First-principles data

Formula & System & Functional & Remark & Shortest adsorbate–surface As–La distance [Å] & Largest change in arsenic-hydrogen bond length on adsorption [Å] \\
\hline
AsH₃ adsorbed on hydroxylated hexagonal La₂O₃(0001) with 10.0 OH per nm² & 0.83 intact molecules per nm² & r2SCAN+rVV10 & one of several forms of this termination; the surface is metastable, as it has a lower form; a bond of the surface opens & 3.46 & 0.007 \\